Fe8MnNi intermetallic (P3m1); PBEsol; net magnetic moment μ 0.08 Bohr magnetons per atom